DFT-PBEsol gives ZrTiAg2Si4 (P4mm) a lowest optical phonon at the zone centre (negative if imaginary) of 62.36 cm⁻¹, a resistivity from phonons at 300 K (in the basal plane) of 33.57 μΩ cm, a resistivity from phonons at 300 K (along c) of 42.95 μΩ cm, an electron-phonon coupling constant λ of 0.383 and an electrons' mean free path at 300 K of 5.570 nm.

DFT-r2SCAN predicts that double perovskite Cs2AgScBr6 has a lowest optical phonon at the zone centre (negative if imaginary) of 22.71 cm⁻¹.

DFT-HSE06 gives CsRb2NbSe3Te (Cm) a lowest optical phonon at the zone centre (negative if imaginary) of 27.45 cm⁻¹.

SevenNet-l3i5 (machine-learned potential) predicts that RbKTl2Ag4Te4 (C2/m) has a lowest optical phonon at the zone centre (negative if imaginary) of 18.79 cm⁻¹.